{"formula": "LiNi5Sn3", "sg": "P3m1", "xc": "r2SCAN meta-GGA", "mass density [g/cm^3]": 8.67, "decomposition energy ΔEd (compound minus competing phases) [meV atom⁻¹]": 182, "cohesive energy [eV/atom]": 3.89, "N(EF) [per eV per atom]": 0.56}
{"formula": "Sr6O5(O2)", "sg": "P4/nmm", "xc": "r2SCAN meta-GGA", "computed energy gap [eV]": 3.1}
{"formula": "V2Mo3O14", "sg": "P2_1/m", "xc": "r2SCAN meta-GGA", "net spin moment [μB per atom]": 0.0}
{"formula": "HfTiC", "sg": "F-43m", "xc": "r2SCAN meta-GGA", "bulk modulus [GPa]": 145}
{"formula": "LuZn3AuO5", "sg": "R3m", "xc": "r2SCAN meta-GGA", "bulk modulus [GPa]": 142}
{"formula": "AgAu2Sc3O6", "sg": "C2/m", "xc": "HSE06 hybrid DFT", "computed direct band gap [eV]": 3.29, "computed band gap in the presence of spin-orbit coupling [eV]": 3.00}
{"formula": "Li4P2Se6", "sg": "P-31m", "xc": "HSE06 hybrid DFT", "V/N [Å^3/atom]": 20}
{"formula": "NaAg3O4", "sg": "Pm-3n", "xc": "r2SCAN meta-GGA", "V/N [Å^3/atom]": 13}